First-principles data

amorphous SiO2 surface model (OH coverage = 4.1 nm⁻²), band of the C-C stretch of CH3 bonded to C (mixed with the N-C stretch of CH2 bonded to C and N; the lower in wavenumber of 2 such; 2 modes per cell) at the reacting site after the step O-H* + O-Hf(NEtMe)3* → (O)2Hf(NEtMe)2* + HNEtMe (earlier: Hf(NEtMe)4 binds at O-H and loses NEtMe as HNEtMe), slab model with a cell area of 1.5 nm² by r2SCAN+rVV10 (remark: one small patch, and a learned potential made the glass; the product may have lower forms) → mean length of the bonds involved in the stretch 1.525 Å, longitudinal interatomic force constant (Cartesian IFC) of the bond 17.6 eV/Å², assigned motion's contribution to the vibrational band 31 %
β-Si3N4(0001) with NH2 and NH coverages of 6.0 and 6.0 nm⁻², band of the Si-N stretch of NH2 bonded to Si (one mode per cell) at the reacting site before the step N-MoCl4* + NH3 → N-MoCl3(NH2)* + HCl (earlier: MoCl5 binds at N-H and loses Cl as HCl; one surface proton had also moved), slab model with a cell area of 1.5 nm² by PBEsol → mean length of the bonds involved in the stretch 1.703 Å